DFT results

r²SCAN+rVV10 predicts that the ligand transfer F* + SiCl2(CH3)2 → Cl* + SiFCl(CH3)2, which hands Cl to a top Zn atom (originally bonded to 4 F and 1 O) on fluorinated wurtzite ZnO(10-10), with 11.9 F per nm² (1.34 nm² cell) (remark: the surface is metastable, as it has a lower form) has a Cl-Zn separation at the saddle point (bond formed in the reaction) of 2.40 Å, a Si-F separation at the saddle point (bond formed in the reaction) of 2.04 Å, a Si-Cl separation at the saddle point (bond broken in the reaction) of 2.27 Å, a r‡(F-Zn), shorter of two cleaved bonds of 1.94 Å, a r‡(F-Zn), longer of two cleaved bonds of 2.91 Å and a minimum possible magnitude of the TS imaginary frequency of 36 1/cm. r²SCAN+rVV10 gives the ligand transfer F* + SiCl4 → Cl* + SiFCl3, which hands Cl to a top Zn atom (originally bonded to 5 F) on ZnF2(110) (1.65 nm² supercell) a Cl-Zn separation at the saddle point (bond formed in the reaction) of 2.46 Å, a Si-F separation at the saddle point (bond formed in the reaction) of 2.07 Å, a Si-Cl separation at the saddle point (bond broken in the reaction) of 2.17 Å and a minimum possible magnitude of the TS imaginary frequency of 107 1/cm.